Calculated properties

- CHC(O)CCHCO adsorbate on Ir(100): RPBE//rev-vdW-DF2 (remark: the same calculation in rev-vdW-DF2 missed its lab check) ΔE_form with CH₄, H₂O and H₂ gases as the energy reference 7.25 eV